First-principles data

formula	case	functional	remark	harmonic wavenumber (intensity-weighted mean) [cm-1]	harmonic wavenumber with D in place of H [cm-1]
(101) surface of α-cristobalite SiO2 with 4.9 NH2 groups per nm²	band of the symmetric N-H stretch of weakly hydrogen-bonded NH2 bonded to Si (the lower in wavenumber of 2 such; 4 modes per cell), in-plane cell area of 1.6 nm²	r2SCAN+rVV10	such values missed their lab check in r2SCAN+rVV10; one of several forms of this termination	3425	2487